Q: What does RPBE at r2SCAN's lattice give for P on C's site next to Sc on Si's site in 4H-SiC in P63mc (4H polytype, charge +1, Cs but nearly C3v symmetry)?
A: The ⟨d(P–Si)⟩ over 3 Si neighbors of the defect P is 2.148 Å.